{"compound": "Ba₂VO₄", "space_group": "I4/mmm", "system": "(001) face, 6.6 Å thick", "method": "HSE06 hybrid DFT", "net magnetic moment [μB per atom]": 0.1}
{"compound": "InCrO₃", "space_group": "Pnma", "system": "(001) face, 10.3 Å thick", "method": "HLE17", "remark": "not the ground state", "net magnetic moment [μB per atom]": 0.6}
{"compound": "RuInI₆", "space_group": "C2", "method": "rev-vdW-DF2", "net magnetic moment [μB per atom]": 0.1}
{"compound": "CoAu₅", "space_group": "P4/mmm", "system": "(101) face, 11.1 Å thick", "method": "DFT (PBEsol)", "net magnetic moment [μB per atom]": 0.3}
{"compound": "FeSnPb", "space_group": "Ima2", "method": "mBEEF", "net magnetic moment [μB per atom]": 0.9}
{"compound": "Ba₂PoMnO₆", "space_group": "Fm3̄m", "method": "r2SCAN meta-GGA", "remark": "not the ground state", "net magnetic moment [μB per atom]": 0.3}
{"compound": "MnNiSn", "space_group": "P63/mmc", "system": "(10-10) surface, 11.2 Å film", "method": "DFT-LDA", "net magnetic moment [μB per atom]": 1.3}
{"compound": "LaCo₂As₂", "space_group": "I4/mmm", "system": "(101) face, 3.7 Å thick", "method": "WC", "net magnetic moment [μB per atom]": 0.2}
{"compound": "ordered CrIn₂Se₀.₅S₃.₅", "space_group": "Cm", "method": "DFT (PBEsol)", "net magnetic moment [μB per atom]": 0.5}
{"compound": "Pu₂Ni₂Sn", "space_group": "P4/mbm", "system": "(100) face, 10.5 Å thick", "method": "optPBE-vdW", "remark": "not the ground state", "net magnetic moment [μB per atom]": 2.1}
{"compound": "Fe₄Pd₄Ni", "space_group": "I4/mmm", "system": "(110) face, 11.4 Å thick", "method": "r2SCAN meta-GGA", "net magnetic moment [μB per atom]": 1.6}
{"compound": "Fe₃CoPdNi", "space_group": "Pm", "method": "r2SCAN meta-GGA", "net magnetic moment [μB per atom]": 1.9}